First-principles data

GGA-PBEsol gives B20 AlPt [P213] a unit cell dimension a of 4.868 Å, a mass per unit volume of 12.79 g/cm³, an average nearest-neighbor distance ⟨dNN⟩ of 2.596 Å and a shortest interatomic distance of 2.596 Å. As measured, AlPt (P213) has a = 4.864 Å (FeSi type (B20)) and a density of 12.8 g/cm³ (X-ray). GGA-PBE gives the (0001) surface of hcp Zn [P63/mmc] (7.4 Å film) a γ_surf of 0.4 J/m^2. As measured, the (0001) surface of Zn (P63/mmc) has a surface energy of 0.575 J/m² (hcp, single crystal, (0001) face, cleavage). EAM (force field) gives the (100) facet of Mo2W3 [C2/m] (d_slab = 6.4 Å) a γ_surf of 3.0 J/m^2. GGA-PBEsol predicts that the (10-11) facet of P3Sn [R-3m] (d_slab = 10.9 Å) has an average nearest-neighbor distance ⟨dNN⟩ of 2.326 Å, a geometric slab thickness excluding atomic radii of 8.208 Å and a shortest interatomic distance of 2.205 Å. rVV10 gives a freestanding sheet of NbS8Ta3 [P-3m1] (N = 2 layers) a workfunction of 5.3 eV. PBE+D3(BJ) gives HfS4V [P2/m] an E_f of -1.3 eV per atom. optB86b-vdW gives L11 NiCu [R-3m] (remark: doubtful) a N(E) within ~0.2 eV of EF of 0.813 states/eV per atom, a spin polarisation in the vicinity of the Fermi level of -16.70 % and a highest spin magnetic moment among all atomic sites of 0.133 μ_B. GGA-PBEsol gives Ga substituting for Ni (next to 8 Al) in MnNi3Al2 [P4/mmm] (1 in 12) a ΔE_sub of 1.7 eV. GGA-PBEsol predicts that the (010) facet of As2PTa3 [Imm2] (d_slab = 5.1 Å) has a workfunction of 4.7 eV. r²SCAN predicts that a freestanding sheet of MoS4Ta has a workfunction of 6.1 eV. PET-MAD-S 1.6 (machine-learned potential) gives In3GaP2Sb2 [Fmm2] a bulk elastic modulus of 54 GPa. r²SCAN predicts that Cd3Se2Te2Zn [P3m1] (remark: doubtful: it includes the strain energy of another functional's geometry) has an E_f of -0.6 eV per atom.